Computed values

At the r2SCAN with HSE06 band edges level, Pb on the Bi site in tetragonal scheelite BiVO₄ (in the growth that favours it most) shows a formation energy at the VBM for charge state +1 of 0.16 eV.

According to r2SCAN+rVV10 with HSE06 band edges, Mn on the Sn site in monoclinic ZnSnSbAs in Cc (in the growth that favours it most) (remark: further charges may be stable) has a formation energy at the VBM for charge state -1 of 1.19 eV.

According to r2SCAN with HSE06 band edges, Nb on W's site in La2WO6 in Pmn21 (site 4b at 0.17 0.73 0.99, in the growth that favours it most) (remark: further charges may be stable) has a formation energy at the VBM for charge state -1 of 2.47 eV.

According to r2SCAN with HSE06 band edges, Zr on the La site in tetragonal LaCuOSe in P4/nmm (in the growth that favours it most) (remark: further charges may be stable) has a formation energy at the VBM for charge state +1 of 0.08 eV.

According to r2SCAN with HSE06 band edges, F on the O site in witherite (BaCO₃) in Pnma (site 8d at 0.08 0.04 0.82, in the growth that favours it most) has a formation energy at the VBM for charge state +1 of -1.18 eV.

At the r2SCAN with HSE06 band edges level, a Mg-on-Cu antisite in tetragonal Cu₂MgO₄ in I4₁/a (in equilibrium with the phases into which the crystal would decompose) shows a formation energy at the VBM for charge state +1 of 1.50 eV.

At the r2SCAN with HSE06 band edges level, Zr on the La site in trigonal LaPdSbO₆ in P312 (in equilibrium with the phases into which the crystal would decompose) (remark: further charges may be stable) shows a formation energy at the VBM for charge state +1 of -0.15 eV.

According to r2SCAN with HSE06 band edges, N on O's site in Ba2ZrTiO6 in Fm-3m (in the growth that favours it most) has a formation energy at the VBM for charge state +3 of -2.02 eV and a formation energy at the VBM for charge state +2 of -0.78 eV.

At the r2SCAN with HSE06 band edges level, Mg on Ba's site in BaMgO2 in Cmcm (in the growth that favours it most) shows a formation energy at the VBM for charge state +1 of 1.55 eV.

According to r2SCAN+rVV10 with HSE06 band edges, a vacancy on the Se sublattice in monoclinic La₄N₂Se₃ in C2/c (site 4e at 0 0.4 0.25, in the growth that favours it most) (remark: further charges may be stable) has a formation energy at the VBM for charge state 0 of 0.76 eV.

According to r2SCAN with HSE06 band edges, Si on the vanadium site in zircon LuVO₄ (in the growth that favours it most) (remark: further charges may be stable) has a formation energy at the VBM for charge state 0 of 1.55 eV and a formation energy at the VBM for charge state -1 of 2.98 eV.

At the r2SCAN with HSE06 band edges level, W on the Ta site in monoclinic RbTaO₃ (site 4i at 0.26 0 0.7, in the growth that favours it most) shows a formation energy at the VBM for charge state +1 of -3.02 eV, a formation energy at the VBM for charge state 0 of 0.90 eV and a formation energy at the VBM for charge state -1 of 5.67 eV.